cubic ZnS(100)/CuAlTe2(001) junction; r2SCAN+rVV10; minimum distance across the interface d_min 2.23 Å
Ni2Si(001)/Mg2PN3(100) junction; r2SCAN+rVV10; minimum distance across the interface d_min 1.86 Å; interface dipole barrier 2.26 eV
TaSi2(0001)/AlInAs2(100) [zincblende (110)] junction; r2SCAN+rVV10; minimum distance across the interface d_min 2.39 Å; interface dipole barrier -0.40 eV
HfMo2(111)/Y2GeO5(20-1) junction; r2SCAN+rVV10; minimum distance across the interface d_min 1.98 Å; interface dipole barrier 0.57 eV
MoP(10-10)/Ba3As14(001) junction; r2SCAN+rVV10; minimum distance across the interface d_min 2.33 Å; interface dipole barrier 0.68 eV
Im-3m Nb(111) on Fm-3m HfO2(111); r2SCAN+rVV10; minimum distance across the interface d_min 2.06 Å; interface dipole barrier 0.14 eV
tetragonal YSi2(103)/GeSb2Te4(0001) junction; r2SCAN+rVV10; minimum distance across the interface d_min 3.03 Å; interface dipole barrier -0.06 eV
Pm-3m NdHg(100) on F-43m ZnSe(100); r2SCAN+rVV10; minimum distance across the interface d_min 2.84 Å; interface dipole barrier -0.58 eV